Calculated properties

the cubic Co2MnSi (110)/Cu3Au-type PaIr3 (110) interface was studied in r²SCAN+rVV10, where its work of separation (WoS) equals 4.99 J m⁻², its closest atomic contact across the interface equals 2.45 Å and its work function difference (Co2MnSi minus PaIr3) equals 0.22 eV.

lanthanum monotelluride/InAlAs2 (001) was studied in r²SCAN, where its interface energy E_int equals 0.44 J m⁻².

substitutional O on the As site at the TiN(001)/In0.5Ga0.5As(001) interface (incorporated dose: 1.44x10^14 at/cm2) was studied in HSE06 (remark: an idealized interface; the same calculation in r2SCAN failed its lab check on Si and Ge), where its segregation energy E_seg from the In0.5Ga0.5As interior equals -1.89 eV.

Within r²SCAN with HSE06 band edges, crystalline CuTc on a-ZrO2, with 2 O/nm² at the interface (remark: a learned potential made the glass; doubtful) is found to have a hole Schottky barrier of 3.318 eV.

rhodium (001)/monoclinic tungsten trioxide-structured tungsten trioxide (−101) was studied in r²SCAN+rVV10 (remark: this method failed a lab check: a work of adhesion's change between two substrates), where its interfacial cleavage energy equals 0.91 J m⁻², its Wad (capped at 2γ_metal) equals 0.91 J m⁻² and its angle of contact equals 135 degrees.

Within r²SCAN, BaW on a-Al2O3 (remark: a learned potential made the glass) is found to have a work function Φ of the detached electrode of 2.280 eV and a rigid work of separation of 2.158 J m⁻².

Within r²SCAN, Al(001)/Ge(001) contact with an interfacial Cl interstitial (incorporated dose: 1.55x10^14 at/cm2) (remark: another sort of site lies lower; a lone dopant may differ; an idealized interface; this method failed its lab check) is found to have an E(impurity in Al) − E(impurity in Ge) of 0.82 eV and an n-SBH shift relative to the undoped interface of 0.08 eV.

MgCu2 on α-Ga2O3(0001) was studied in r²SCAN with HSE06 band edges (remark: this method failed its lab check), where its electron Schottky barrier equals 0.31 eV and its hole Schottky barrier equals 4.32 eV.

Ia-3d Gd3Ga5O12(110) on F-43m GaSb(110) was studied in r²SCAN+rVV10, where its work of separation (WoS) equals 1.21 J m⁻², its closest atomic contact across the interface equals 1.80 Å and its interface dipole equals -0.96 eV.

Within r²SCAN+rVV10 with HSE06 band edges, I4/mmm In(101) on R-3m Sr3V2O8(0001) (remark: this method failed a lab check: a barrier's change between two metals on one substrate) is found to have an electron Schottky barrier of 1.70 eV and a hole Schottky barrier of 3.53 eV.

crystalline Pt3Ni on a-Al2O3, with 2 O/nm² at the interface was studied in r²SCAN with HSE06 band edges (remark: a learned potential made the glass; doubtful), where its hole Schottky barrier equals 2.793 eV.

the orthorhombic iridium monosilicide (011)/orthorhombic germanium monosulfide (100) interface was studied in r²SCAN+rVV10, where its closest atomic contact across the interface equals 2.27 Å and its interface dipole equals 0.43 eV.

Within r²SCAN+rVV10, P63/mmc WB2(0001) on C2/m BiSe2(10-1) is found to have a closest atomic contact across the interface of 2.50 Å and an interface dipole of 0.09 eV.

Hf2Au on diamond(110) was studied in r²SCAN with HSE06 band edges (remark: this method failed its lab check), where its electron Schottky barrier equals 4.31 eV and its hole Schottky barrier equals 0.98 eV.

crystalline HfNbN2 on a-HfSiO4 was studied in r²SCAN (remark: a learned potential made the glass; this method failed its lab check), where its effective work function equals 5.234 eV.

the pyrite-type palladium diarsenide (110)/cubic zirconia (110) interface was studied in r²SCAN+rVV10, where its closest atomic contact across the interface equals 1.83 Å and its interface dipole equals 1.72 eV.